Calculated properties

crystal	space group	functional	remark	ΔE_mix vs. I-42d AgGaTe2 and I-42d NaGaTe2 [meV atom⁻¹]
NaAgGa2Te4	I-4	LDA	doubtful: it includes the strain energy of another functional's geometry	26.48